PBE0-D3(BJ) on r²SCAN+rVV10 geometries gives one CO2 molecule in non-crystalline silicon oxycarbide containing 9 atom % C but no H (simulation cell Si42C10O64) (lowest-energy solute site in one amorphous cell, centred 2.9 Å from the nearest atom of the solute-free host, minimum solute–host separation r(C–O) = 2.90 Å) (remark: not checked against measurements; the glass is a bond-switching model; for the intact gas, which may also react with the glass) a ΔE_sol (free gas → dissolved state, negative if exothermic) of -0.50 eV.
optB86b-vdW on r²SCAN geometries gives a Si_W center in WN in Pm-3m, no. 221 (rich limits from the elemental reference phases or the onset of spontaneous vacancy formation, neglecting secondary compound phases) (remark: not checked against measurements) a solution energy of Si under W-rich conditions, relative to bulk Si of 2.34 eV and a solution energy of Si under N-rich conditions, relative to bulk Si of 1.25 eV.
optB86b-vdW on r²SCAN geometries predicts that a Li_Ni center in NiSi in Pnma, no. 62 (remark: not checked against measurements) has a solution energy of Li relative to bulk Li and bulk Ni of 1.62 eV.
RPBE on r²SCAN geometries predicts that an Al_Ta center in Ta4N3 in I4/mmm, no. 139 (ordered alloy, preferred inequivalent site, μ upper bounds from elemental references or spontaneous vacancy formation, without competing compounds) (remark: not checked against measurements) has a solution energy of Al under Ta-rich conditions, relative to bulk Al of 0.47 eV and a solution energy of Al under N-rich conditions, relative to bulk Al of 0.39 eV.
rev-vdW-DF2 on r²SCAN+rVV10 geometries gives one Cl2 molecule in organosilica glass (SiCOH) with Si:CH3 = 3:2 (model composition Si27C18O45H54) (lowest-energy solute site in one amorphous cell, centred 2.41 Å from the nearest atom of the solute-free host, minimum solute–host separation r(Cl–H) = 2.86 Å) (remark: not checked against measurements; the glass is a bond-switching model; for the intact gas, which may also react with the glass) a ΔE_sol (free gas → dissolved state, negative if exothermic) of -0.40 eV.
RPBE on r²SCAN geometries predicts that a Co_i center in TiC in Fm-3m, no. 225 (remark: not checked against measurements) has a dissolution energy of Co, referenced to bulk Co of 5.42 eV.
DFT-r2SCAN gives an extra cobalt atom in amorphous hydrogenated silicon carbide (a-SiC:H) with H content of 42% (in the 0 charge state, mean over the most stable site of each cell) (remark: not checked against measurements; the glass is a bond-switching model; the glass settled further in some cells) an E_sol (ref. bulk Co) of 1.45 eV and a solution energy relative to a free Co atom of -3.17 eV.
PBEsol on rescaled r²SCAN geometries gives a F_i center in TiSi2 in Cmcm, no. 63 (preferred site, F chemical potential from F2(g)) (remark: not checked against measurements) a solution energy without ZPE correction of 0.60 eV and a zero-point-corrected dissolution energy (zero-point term from r²SCAN) of 0.64 eV.
DFT-r2SCAN gives Cl bound to the Au vacancy in AuAl2 in Fm-3m, no. 225 (Cl coordinated by 8 Al, vacancy formation energy included, Cl from HCl releasing H2, removed Au referenced to elemental Au) (remark: not checked against measurements) a solution energy without ZPE correction of 3.40 eV.
PBE0-D3(BJ) on r²SCAN+rVV10 geometries gives one triplet O2 molecule in Si32C16O48H32 supercell representing OSG (SiCOH) with one CH2 bridge per three oxygen bridges (lowest-energy solute site in one amorphous cell, centred 2.75 Å from the nearest atom of the solute-free host, minimum solute–host separation r(O–H) = 2.65 Å) (remark: not checked against measurements; the glass is a bond-switching model; the search can miss sites where the gas takes an electron or reacts) a ΔE_sol (free gas → dissolved state, negative if exothermic) of -0.23 eV.
RPBE on rescaled r²SCAN geometries predicts that interstitial S in TiN in Fm-3m (most stable site, S takes a site of N and pushes that atom out, S next to 6 Ti and 6 N, host N displaced off the lattice sites, S taken from S2 gas) (remark: not checked against measurements; the small cell strains the interstitial, raising its energy) has a solution energy without ZPE correction of 6.50 eV and a zero-point-corrected dissolution energy (zero-point term from r²SCAN) of 6.56 eV.
PBE0-D3(BJ) on r²SCAN+rVV10 geometries predicts that one Ar atom in low-density amorphous SiO2 (lowest-energy solute site in one amorphous cell, centred 3.37 Å from the nearest atom of the solute-free host, minimum solute–host separation r(Ar–O) = 3.38 Å) (remark: not checked against measurements; the glass is a bond-switching model) has a ΔE_sol (free gas → dissolved state, negative if exothermic) of -0.21 eV.
DFT-r2SCAN predicts that an extra Cu in BPSG doped at 3 B and 2 P per 14 Si (charge state q = +2, electron chemical potential at midgap, average over the cells' most stable sites) (remark: not checked against measurements; the glass is a bond-switching model) has an E_sol (ref. bulk Cu) of 3.93 eV and a solution energy relative to a free Cu atom of 0.03 eV.
PBEsol on r²SCAN geometries predicts that a Ti_Cu center in Cu in Fm-3m, no. 225 (remark: not checked against measurements) has a dissolution energy of Ti, referenced to bulk Ti of 0.15 eV.
r²SCAN+rVV10 predicts that one He atom in a-Si2N2O (lowest-energy solute site in one amorphous cell, centred 3.08 Å from the nearest atom of the solute-free host, minimum solute–host separation r(He–O) = 3.08 Å) (remark: not checked against measurements; a learned potential made the glass) has a ΔE_sol (free gas → dissolved state, negative if exothermic) of -0.06 eV and a zero-point energy (ZPE) contribution to the energy of solution of 0.02 eV.
optB86b-vdW on r²SCAN geometries predicts that a Ga_Cu center in CuAl2 in I4/mcm, no. 140 (rich limits from the elemental reference phases or the onset of spontaneous vacancy formation, neglecting secondary compound phases) (remark: not checked against measurements) has a solution energy of Ga under Cu-rich conditions, relative to bulk Ga of 0.67 eV and a solution energy of Ga under Al-rich conditions, relative to bulk Ga of 0.19 eV.
HSE06 on r²SCAN geometries gives an extra Ru atom in silicon-rich hydrogenated amorphous silicon nitride (SiN:H) with 13% H (charge +1, Fermi level at mid-gap, mean over cells' lowest sites) (remark: not checked against measurements; the glass is a bond-switching model) a solution energy relative to a free Ru atom of -4.10 eV.
rev-vdW-DF2 on r²SCAN+rVV10 geometries predicts that one N2 molecule in a-C:H network whose H atomic fraction is 36% (represented by C96H54) (lowest-energy solute site in one amorphous cell, centred 2.33 Å from the nearest atom of the solute-free host, minimum solute–host separation r(N–H) = 2.41 Å) (remark: not checked against measurements; the glass is a bond-switching model; for the intact gas, which may also react with the glass) has a ΔE_sol (free gas → dissolved state, negative if exothermic) of -0.05 eV.
DD-PBE0 on r²SCAN geometries gives an Al atom dissolved interstitially in amorphous HfSiO4 (charge state q = +3, electron chemical potential at midgap, average over the cells' most stable sites) (remark: not checked against measurements; a learned potential made the glass) a solution energy relative to a free Al atom of -6.93 eV.
optB86b-vdW on r²SCAN geometries predicts that Cu on Ta's site in TaN in P-6m2 (remark: not checked against measurements) has a solution energy of Cu relative to bulk Cu and bulk Ta of 4.00 eV.
DFT-r2SCAN gives an interstitial Sr atom in organosilicate glass (SiCOH) with a single methyl group per Si (charge state q = +1, electron chemical potential at midgap, average over the cells' most stable sites) (remark: not checked against measurements; the glass is a bond-switching model) an E_sol (ref. bulk Sr) of -0.03 eV and a solution energy relative to a free Sr atom of -1.86 eV.
PBEsol on r²SCAN geometries predicts that a Zn_Ni center in NiAl in Pm-3m, no. 221 (rich limits from the elemental reference phases or the onset of spontaneous vacancy formation, neglecting secondary compound phases) (remark: not checked against measurements) has a solution energy of Zn under Ni-rich conditions, relative to bulk Zn of 1.42 eV and a solution energy of Zn under Al-rich conditions, relative to bulk Zn of 0.30 eV.
rev-vdW-DF2 on r²SCAN+rVV10 geometries predicts that one NO molecule in amorphous Si28B6P4O75 (BPSG, 3 B : 2 P : 14 Si) (lowest-energy solute site in one amorphous cell, centred 2.89 Å from the nearest atom of the solute-free host, minimum solute–host separation r(N–O) = 2.78 Å) (remark: not checked against measurements; the glass is a bond-switching model; the search can miss sites where the gas takes an electron or reacts) has a ΔE_sol (free gas → dissolved state, negative if exothermic) of -0.29 eV.
PBEsol on r²SCAN geometries predicts that a Ru_C center in Ta2C in P-3m1, no. 164 (remark: not checked against measurements) has a solution energy of Ru relative to bulk Ru and diamond of 7.06 eV.